DFT results

r2SCAN meta-GGA gives the (111) surface plane of Ni (nickel) (film thickness 8.0 Å) (remark: doubtful: it includes the strain energy of another functional's geometry) a surface energy of 2.11 J/m2. As measured, Ni (Fm-3m) has a mean surface energy of 2.385 J/m² (high temperature, printed temperature unit doubtful).
r2SCAN meta-GGA predicts that the TaP4(101) surface in P4/mmm (film thickness 5.4 Å) (remark: doubtful: it includes the strain energy of another functional's geometry) has a surface energy of 0.68 J/m2.